Sr2SnO4 (Cmce), (110) surface, ending in O over O and Sr; r²SCAN; outward displacement of the outermost O atoms relative to the slab centre: -0.24 Å